crystal	space group	case	functional	tensile surface stress averaged over directions [N/m]
MoCoSr<sub>2</sub>O<sub>6</sub>	No. 12	(20-1) slab, top layer a half-occupied layer of Co, then O	r2SCAN+U	-1.4
Pt<sub>2</sub>La<sub>5</sub>O<sub>12</sub>	No. 12	(11-2) slab, top layer O, then PtO<sub>4</sub>, O and 5 La	r2SCAN meta-GGA	1.0